Computed values

Formula	Case	Method	Remark	Result
Mg dopant on the Zn sublattice at the (10-10)-plane 180° domain wall in wurtzite ZnO	IDB* (zigzag) domain wall, total defect charge q = 0, one per 101 Å² of wall area, no bowing or kinks during wall motion	HSE06 on r²SCAN+rVV10 geometries	not checked against measurements	ΔE‡ of the domain-wall step through the defect, easier direction 1.487 eV; ΔE‡ of the domain-wall step through the defect, harder direction 1.496 eV; E_a for domain-wall motion past the defect (overall, easy direction) 1.489 eV; overall barrier to wall passage through the defect, higher-barrier direction 1.496 eV; intrinsic domain-wall motion barrier (no defect) for the same wall area 1.474 eV
Sc in place of Ga at the 180° domain wall on (21-30) in wurtzite GaN	an IDB* with a kink every 2½ cells, whose step moves those kinks, charge 0, one defect per 87 Å² of wall	PBEsol on r²SCAN+rVV10 geometries	not checked against measurements	ΔE‡ of the domain-wall step through the defect, easier direction 0.902 eV; ΔE‡ of the domain-wall step through the defect, harder direction 0.907 eV; E_a for domain-wall motion past the defect (overall, easy direction) 1.223 eV; overall barrier to wall passage through the defect, higher-barrier direction 1.246 eV; intrinsic domain-wall motion barrier (no defect) for the same wall area 1.095 eV
substitutional titanium at the Zr site in the 180° polarization domain wall lying on (010) in Pca2_1 ZrO2	Pbca-like wall, tetragonal mode reversed, polar layers in registry, charge state 0, defect at (0, 0, 0) in the nonpolar parent cell, one defect per 54 Å² of wall, wall motion with O passing through the cation plane	r²SCAN+rVV10	not checked against measurements	ΔE‡ of the domain-wall step through the defect, easier direction 0.576 eV; ΔE‡ of the domain-wall step through the defect, harder direction 0.580 eV; E_a for domain-wall motion past the defect (overall, easy direction) 0.714 eV; overall barrier to wall passage through the defect, higher-barrier direction 0.714 eV; intrinsic domain-wall motion barrier (no defect) for the same wall area 0.656 eV
Si_Hf–V_O pair at the 180° domain wall lying in the (010) plane of the polar o-phase (Pca2₁) of HfO2	wall: locally Pbca with tetragonal pattern reversed and polar layers in register, charge: 0, defect positions: (0, 0, 0) and (0.25, -0.25, -0.25) in nonpolar parent cell, site: O (CN 3), wall area per complex: 53 Å², wall motion: O crosses cation plane	r²SCAN+rVV10	not checked against measurements; the defect partly reverses its neighbours; a lower path may be missing	ΔE‡ of the domain-wall step through the defect, easier direction 0.400 eV; ΔE‡ of the domain-wall step through the defect, harder direction 0.916 eV; E_a for domain-wall motion past the defect (overall, easy direction) 1.474 eV; overall barrier to wall passage through the defect, higher-barrier direction 1.503 eV
missing N atom at the 180° domain boundary on (10-10) in wurtzite-phase GaN	IDB* (zigzag) domain wall, total defect charge q = +1, one per 99 Å² of wall area, no bowing or kinks during wall motion	LDA on r²SCAN+rVV10 geometries	not checked against measurements; uncorrected for its images' field, which can attract the wall	ΔE‡ of the domain-wall step through the defect, easier direction 2.945 eV; ΔE‡ of the domain-wall step through the defect, harder direction 3.137 eV; E_a for domain-wall motion past the defect (overall, easy direction) 3.710 eV; overall barrier to wall passage through the defect, higher-barrier direction 3.715 eV
substitutional gadolinium at the Zr site in the 180° polarization domain wall lying on (100) in Pca2_1 ZrO2	with the tetragonal pattern reversed and the polar layers in register, charge -1, defect at (0, 0, 0) of the non-polar parent's cell, one defect per 51 Å² of wall, wall moving with oxygen crossing the cation plane	PBEsol on r²SCAN+rVV10 geometries	not checked against measurements; uncorrected for its images' field, which can attract the wall	ΔE‡ of the domain-wall step through the defect, easier direction 0.022 eV; ΔE‡ of the domain-wall step through the defect, harder direction 0.180 eV; E_a for domain-wall motion past the defect (overall, easy direction) 0.263 eV; overall barrier to wall passage through the defect, higher-barrier direction 0.268 eV
La_Hf–V_O pair at the 180° domain wall lying in the (100) plane of the polar o-phase (Pca2₁) of HfO2	same tetragonal distortion in both domains, no polar-layer offset, q = +1, complex at nonpolar parent coordinates (0.5, 0, 0.5) and (0.25, -0.25, 0.25), 3-coordinate O site, 51 Å² of DW per complex, DW motion without O leaving its cation tetrahedron	r²SCAN on r²SCAN+rVV10 geometries	not checked against measurements; the defect changes its form as the wall passes; a layer can be half reversed, so the wall's places are only nominal; the wall slides freely from some places; the fixed cell favours places midway through a step; depends on the cell's width; uncorrected for its images' field, which can attract the wall	ΔE‡ of the domain-wall step through the defect, easier direction 0.219 eV; ΔE‡ of the domain-wall step through the defect, harder direction 0.511 eV; E_a for domain-wall motion past the defect (overall, easy direction) 0.681 eV; overall barrier to wall passage through the defect, higher-barrier direction 1.517 eV
Ge dopant on the Al sublattice at the (11-20)-plane 180° domain wall in wurtzite AlN	armchair 180° wall, charge state +1, A = 107 Å² per defect, wall moved as a whole and held flat	r²SCAN+rVV10	not checked against measurements; uncorrected for its images' field, which can attract the wall	ΔE‡ of the domain-wall step through the defect, easier direction 2.264 eV; ΔE‡ of the domain-wall step through the defect, harder direction 2.264 eV; E_a for domain-wall motion past the defect (overall, easy direction) 2.347 eV; overall barrier to wall passage through the defect, higher-barrier direction 2.347 eV
Lu in place of Ga at the 180° domain wall on (10-10) in wurtzite GaN	the zigzag inversion boundary IDB*, charge 0, one defect per 99 Å² of wall, wall moving held flat	HSE06 on r²SCAN+rVV10 geometries	not checked against measurements	ΔE‡ of the domain-wall step through the defect, easier direction 3.366 eV; ΔE‡ of the domain-wall step through the defect, harder direction 3.517 eV; E_a for domain-wall motion past the defect (overall, easy direction) 3.521 eV; overall barrier to wall passage through the defect, higher-barrier direction 3.540 eV; intrinsic domain-wall motion barrier (no defect) for the same wall area 3.425 eV
N in place of O at the 180° domain wall on (010) in polar orthorhombic (Pca21) ZrO2	with the tetragonal pattern reversed and the polar layers in register, which is locally Pbca, charge -1, defect at (0.25, 0.75, 0.25) of the non-polar parent's cell, 3-fold O site, one defect per 54 Å² of wall, wall moving with oxygen crossing the cation plane	HSE06 on r²SCAN+rVV10 geometries	not checked against measurements; uncorrected for its images' field, which can attract the wall	ΔE‡ of the domain-wall step through the defect, easier direction 0.734 eV; ΔE‡ of the domain-wall step through the defect, harder direction 0.794 eV; E_a for domain-wall motion past the defect (overall, easy direction) 0.831 eV; overall barrier to wall passage through the defect, higher-barrier direction 0.853 eV
Hf dopant on the Al sublattice at the (10-10)-plane 180° domain wall in wurtzite AlN	IDB* (zigzag) domain wall, total defect charge q = +1, one per 185 Å² of wall area, no bowing or kinks during wall motion	HSE06 on r²SCAN+rVV10 geometries	not checked against measurements; uncorrected for its images' field, which can attract the wall	ΔE‡ of the domain-wall step through the defect, easier direction 5.452 eV; ΔE‡ of the domain-wall step through the defect, harder direction 5.454 eV; E_a for domain-wall motion past the defect (overall, easy direction) 5.973 eV; overall barrier to wall passage through the defect, higher-barrier direction 5.973 eV
Al in place of Zr paired with a vacancy of O at the 180° domain wall on (010) in polar orthorhombic (Pca21) ZrO2	with the tetragonal pattern reversed and the polar layers in register, which is locally Pbca, charge +1, defect at (0, 0, 0) and (-0.25, -0.25, 0.25) of the non-polar parent's cell, 3-fold O site, one defect per 54 Å² of wall, wall moving with oxygen crossing the cation plane	r²SCAN on r²SCAN+rVV10 geometries	not checked against measurements; uncorrected for its images' field, which can attract the wall	ΔE‡ of the domain-wall step through the defect, easier direction 0.417 eV; ΔE‡ of the domain-wall step through the defect, harder direction 0.431 eV; E_a for domain-wall motion past the defect (overall, easy direction) 0.946 eV; overall barrier to wall passage through the defect, higher-barrier direction 0.988 eV